First-principles data

We ran r2SCAN on W6Pb2GeP3 [Cmm2, orthorhombic] and found that its formation energy from the elements is 0.2 eV per atom.

We ran SCAN+rVV10 on Cu2ZnSiS2Te2 [C2, monoclinic] and found that its formation energy from the elements is -0.4 eV per atom.

When ZrNbB4 [Pmma, orthorhombic] (2:2 superlattice) is calculated with SCAN, the formation energy from the elements is -0.9 eV per atom.

When PtAl4 [R-3m] is calculated with PET-OMat-S (machine-learned potential), the formation energy from the elements is -0.3 eV per atom.

We ran LDA on HgZn3S3Se [P3m1] and found that its formation energy from the elements is -0.7 eV per atom.

We ran r2SCAN+SOC on ZrTi4VN6 [R3, rhombohedral] and found that its formation energy from the elements is -1.7 eV per atom.

We ran optB86b-vdW on ScGe2 [Cmcm] (remark: doubtful: it includes the strain energy of another functional's geometry) and found that its formation energy from the elements is -0.6 eV per atom.

We ran PBEsol on Ir5Ru3 [P4/mmm, tetragonal] and found that its formation energy from the elements is 0.0 eV per atom.

When CaAu2Te2 [P-3m1, trigonal] is calculated with optPBE-vdW, the formation energy from the elements is -0.6 eV per atom.

When LaYIn2S6 [Pmn2_1, orthorhombic] is calculated with LDA, the formation energy from the elements is -1.5 eV per atom.

When PoCl [C2/m, monoclinic] is calculated with LDA (remark: doubtful: it relaxed to a cell whose proportions differ from the given one's by over 8%), the formation energy from the elements is -0.5 eV per atom.

When LiVF6 [Fm-3m, cubic] is calculated with RPA@r2SCAN, the formation energy from the elements is -2.8 eV per atom.

When TaVSi [Imma] is calculated with WC (remark: doubtful: it includes the strain energy of another functional's geometry), the formation energy from the elements is -0.5 eV per atom.

When ZrPtPdIn [F-43m, cubic] is calculated with SevenNet-0 (machine-learned potential), the formation energy from the elements is -0.8 eV per atom.

We ran MS2 on VCu2 [P6/mmm] (remark: doubtful: it includes the strain energy of another functional's geometry) and found that its formation energy from the elements is 0.1 eV per atom.

We ran LDA on AgAl3As2Te2 [P-4m2, tetragonal] (remark: doubtful: it includes the strain energy of another functional's geometry) and found that its formation energy from the elements is -0.3 eV per atom.

When In2Ga2P3Bi [Cmm2, orthorhombic] is calculated with LDA (remark: doubtful: it includes the strain energy of another functional's geometry), the formation energy from the elements is -0.1 eV per atom.

We ran HSE06 on Ba8NiPt3 [R-3m, rhombohedral] and found that its formation energy from the elements is -0.5 eV per atom.

We ran PET-MAD-S 1.6 (machine-learned potential) on W2P3 [P-6m2, hexagonal] and found that its formation energy from the elements is -0.4 eV per atom.

When BaSr2NiO4 [C2/c, monoclinic] is calculated with HSE06, the formation energy from the elements is -2.3 eV per atom.

When NaAgF2 [P6_3/mmc, hexagonal] is calculated with r2SCAN+D4, the formation energy from the elements is -2.1 eV per atom.

We ran HSE06 on Bi2TiO5 [Cmc21] and found that its formation energy from the elements is -1.9 eV per atom.

We ran MACE-MPA-0 (machine-learned potential) on Cs2SrMgBi2 [P-4m2, tetragonal] and found that its formation energy from the elements is -0.6 eV per atom.

We ran HSE06 on HfCoGe2 [P4/nmm, tetragonal] and found that its formation energy from the elements is -0.4 eV per atom.

We ran PBEsol on In2PtAg [P4/mmm, tetragonal] and found that its formation energy from the elements is -0.2 eV per atom.

We ran AM05 on Nb2Mo2VCr3C4 [I4mm, tetragonal] (remark: doubtful: it includes the strain energy of another functional's geometry) and found that its formation energy from the elements is -0.2 eV per atom.

We ran rev-vdW-DF2 on Ba2Ga2Al2Se7S [Cm, monoclinic] and found that its formation energy from the elements is -1.2 eV per atom.

We ran rMS-RPBEl on PtRh2 [I4/mmm, tetragonal] (remark: doubtful: it includes the strain energy of another functional's geometry) and found that its formation energy from the elements is 0.0 eV per atom.

We ran rMS-RPBEl on Ti2NbGa [Fm-3m, cubic] and found that its formation energy from the elements is -0.3 eV per atom.

When Ag3LiS2 [R-3m, rhombohedral] is calculated with LDA (remark: doubtful: it includes the strain energy of another functional's geometry), the formation energy from the elements is -0.3 eV per atom.

We ran r2SCAN on GaScN2 [C2/m, monoclinic] and found that its formation energy from the elements is -1.1 eV per atom.

We ran PBEsol+D3 on Au2ZnSiSe2Te2 [C2, monoclinic] (remark: doubtful: it includes the strain energy of another functional's geometry) and found that its formation energy from the elements is -0.1 eV per atom.